With a mean-field microkinetic model on rev-vdW-DF2 (worse than guessing on published processes), we obtain for thermal atomic layer deposition of Ru on Ru(0001) using Ru(cod)(CO)3 followed by O3 and then H2 (doses: 10 Pa for 2 s then 100 Pa for 10 s then 100 Pa for 10 s, with 5 s purges, cod: 1,5-cyclooctadiene) (remark: this model missed its lab check; the model has no sink for the precursor's carbon, so any that stays limits growth; self-limited growth; the cycles swing, perhaps falsely, and their mean is taken) a net per-cycle Ru growth at 300 °C of 1.3 atoms/nm².